[hybrid DFT (HSE06)] polar orthorhombic (Pca21) Hf0.5Zr0.5O2 with La on 3.12% of the cation sites and Ta on 3.12% of the cation sites, unstressed, one Hf15Zr15LaTaO64 special quasi-random structure, single-domain, long axis labelled 1, positive 3 along the polarization relative to the fluorite parent phase (remark: not checked against measurements): elastic constant C11 = 336 GPa, elastic constant C22 = 404 GPa, elastic constant C33 = 391 GPa, elastic constant C23 = 132 GPa, elastic constant C13 = 96 GPa, elastic constant C12 = 131 GPa